Calculated properties

| formula | space group | case | functional | remark | static k value |
|---|---|---|---|---|---|
| Cs3H2F | Immm, no. 71 | - | GGA-PBEsol | - | 10 |
| BeCdSeTe | Pmm2 | +0.5% uniaxial strain along [001] | GGA-PBEsol | doubtful | 11 |